Computed values

## half-Heusler YPdBi (F-43m)
r²SCAN results
relative energy of the ZrBeSi-type form: 195 meV per atom

## ZrPtPb (F-43m)
r²SCAN results
relative energy of the ZrBeSi-type form: 319 meV per atom

## cubic CePtSb (F-43m)
r²SCAN results
relative energy of the ZrBeSi-type form: 4 meV per atom

## half-Heusler ZrNiSn (F-43m)
r²SCAN results
relative energy of the ZrBeSi-type form: 257 meV per atom